formula; symmetry; method; remark; alloy formation enthalpy from the Pmma parent compounds CoNiAs₂ and CoNiP₂ [meV/atom]
Co₂Ni₂AsP₃; Pmm2, no. 25; LAK; doubtful: it includes the strain energy of another functional's geometry; 10.79